Simulation summary

- LiRhO2 [R-3m], at the lattice parameters of LiCoO2: GGA-PBEsol (remark: without LO-TO splitting) top zone-centre optical mode 616 cm^-1